Task: estimate the transition-state theory on HSE06-D3(BJ)//r²SCAN+rVV10 result for the reaction O-[C3H9Si]* + Mo(MeCp)(CO)2(NO) → O-Mo(CO)2(NO)* + [C3H9Si]MeCp (Mo(MeCp)(CO)2(NO) = dicarbonyl(methylcyclopentadienyl)(nitrosyl)molybdenum) at a full inhibitor layer of (dimethylamino)trimethylsilane (bound by SiMe3(NMe2) + H* → SiC3H9* + C2H7N; 2.8 per nm²) on a-SiO2 slab with 4.1 surface OH per nm² (supercell area 1.45 nm², p_gas = 10 Pa) (remark: not checked against measurements; from a constrained structure, not a true saddle; one patch of a glass that a learned potential made; the slab has a lower form; with estimated vibrations).
Answer: log10(k/s⁻¹) from the adsorbed state at 250 °C -29.5

Q: What does transition-state theory on r²SCAN+rVV10 give for Si2Cl6 adsorbed on a full inhibitor layer of aniline (bound by aniline → C6H6N* + ½ H2; 4.5 per nm²) on clean TiN(100) (supercell area 1.78 nm², p_gas = 10 Pa) (remark: not checked against measurements; its electronic state is in doubt; with estimated vibrations)?
A: The log10 θeq of the intact molecule at 400 °C, neglecting reactions is -10.9.